Computed values

- HfTiNiW3 (space group R3m): WC D(E) averaged from about 0.4 eV below to about 0.4 eV above EF 1.073 states/eV per atom
- PtSnZrTe₆ (space group Cm): optPBE-vdW calculated Eg 0.00 eV
- Ca₄SbTe₂Cl (space group I4/mmm): DFT (PBEsol) second-order elastic constant C13 14.26 GPa, second-order elastic constant C33 64.28 GPa, second-order elastic constant C44 17.01 GPa, νH 0.240, polycrystalline P-wave velocity 4.119 km/s, transverse sound velocity vt of the polycrystalline aggregate 2.408 km/s
- Cd₂Hg₂CaS₅ (space group Imm2): HSE06 hybrid DFT mean atomic volume 26.7 Å3/atom
- PtGe2 (space group Fm-3m), on the lattice of PtSn2: HSE06 hybrid DFT (remark: doubtful) Fermi-surface average of vF 8.861 10⁵ m/s
- Mg₃CaSi₂ (space group Pn3̄m): PET-OMAD-S (machine-learned potential) formation energy -0.19 eV/atom
- GaZn₂AuGd (space group I4̄m2): DFT (PBEsol) bulk modulus B 94 GPa
- MgLiRbTe₂ (space group I4̄m2): PET-OMAD-S (machine-learned potential) (remark: without LO-TO splitting) ω_max(Γ) 317 1/cm
- Sr6Te2S3Se (space group C2): PET-OMAD-S (machine-learned potential) mean atomic volume 30.2 Å3/atom
- Cu2InScSe3S (space group P1): DFT (PBEsol) calculated direct gap Eg,dir 0.900 eV
- TiTaGaC (space group P-3m1): OFR2 mean atomic volume 13.8 Å3/atom
- Sn₂Cd₂LaBa (space group P3̄m1): MACE-MPA-0 (machine-learned potential) lowest optical-branch frequency at the BZ center (negative for an imaginary mode) 26.99 1/cm
- Sn₃Ba₄O₁₀ (space group I4/mmm): DFT (PBEsol) lowest optical-branch frequency at the BZ center (negative for an imaginary mode) 56.95 1/cm
- BaNiSO (space group Cmcm): AM05 D(E) averaged from about 0.4 eV below to about 0.4 eV above EF 0.730 states/eV per atom
- CdCuAgSiSe₄ (space group I4̄): DFT (PBEsol) (remark: without LO-TO splitting) ω_max(Γ) 394 1/cm
- TlLaNa₂I₆ (space group R3): PET-OMAD-S (machine-learned potential) mean atomic volume 41.3 Å3/atom
- Al₃Cu₃NbMo (space group P4mm): DFT (PBEsol) electron-phonon resistivity at 300 K 63.7 μΩ cm
- SnCd₂Cs₂Te₄ (space group C2/m), under uniaxial strain of -3% in the [100] direction: r2SCAN meta-GGA unit cell dimension a 16.89 Å, unit-cell parameter b 4.746 Å, c-axis length 9.029 Å, theoretical density 5.399 g cm⁻³, mean nearest-neighbor separation 3.106 Å, shortest Te–X distance (X in the first shell) 2.767 Å
- Sn₄SiS₄Se₆ (space group P3m1): rVV10 bulk modulus B 36 GPa
- Ga₅N₃As₂ (space group R3m), in the Ga₅N₃P₂ lattice: r2SCAN meta-GGA D(E) averaged from about 0.2 eV below to about 0.2 eV above EF 0.047 states/eV per atom
- Cu₂MgBaP₂ (space group P3̄m1), +0.5% biaxial strain parallel to (112̄0): r2SCAN meta-GGA mean atomic volume 18.9 Å3/atom
- In₆Ni₂CuPd₃ (space group R3̄), in the Pd₃CuAu₂In₆ lattice: SevenNet-l3i5 (machine-learned potential) lowest optical-branch frequency at the BZ center (negative for an imaginary mode) 39.22 1/cm
- IrPtMo₆ (space group Pm3̄): vdW-DF-C09 D(E) averaged from about 0.2 eV below to about 0.2 eV above EF 1.205 states/eV per atom
- Pd₂InAu (space group P4mm): r²SCAN+D3(BJ)-ATM mean atomic volume 16.8 Å3/atom
- IrNbTa₂ (space group P4₂/mmc): r2SCAN meta-GGA mean atomic volume 17.0 Å3/atom
- TaNaCs₂Te₂Se₂ (space group C2): PET-OMat-S (machine-learned potential) Voigt–Reuss–Hill shear modulus 3.52 GPa, Young's modulus E in the Hill approximation 9.46 GPa, highest Γ-point phonon frequency of the simulation cell 268.9 1/cm, formation energy referenced to the I4̄2m phases of Cs₂NaTaSe₄ and Cs₂NaTaTe₄ -5.424 meV atom⁻¹, νH 0.346, polycrystalline P-wave velocity 1.833 km/s
- ScSbSe (space group I4/mmm): SOGGA11 mean atomic volume 23.3 Å3/atom
- AlGa₂B₂Sb₅ (space group R3m): MACE-MPA-0 (machine-learned potential) (remark: without LO-TO splitting) ω_max(Γ) 505 1/cm
- Al₂BPAs₂ (space group P3m1), pressurized to 9 GPa: r2SCAN meta-GGA lowest optical-branch frequency at the BZ center (negative for an imaginary mode) 58.72 1/cm, mean κ_lat (T = 300 K) 25.78 W/mK, lattice thermal conductivity perpendicular to the c axis at room temperature 27.74 W/mK, κph ∥ c at room temperature 21.87 W/mK, isotopically pure lattice thermal conductivity κ_pure at room temperature, averaged over x, y and z 25.85 W/mK
- zinc-blende BeS (space group F-43m): PET-OMat-S (machine-learned potential) energy difference ΔE with respect to the wurtzite phase -6.86 meV atom⁻¹
- SrAlSn (space group P-6m2): DFT (PBEsol) mean atomic volume 28.2 Å3/atom
- CuAlBr4 (space group I-4), on the lattice of CuAlCl4: r2SCAN meta-GGA lowest optical-branch frequency at the BZ center (negative for an imaginary mode) 62.74 1/cm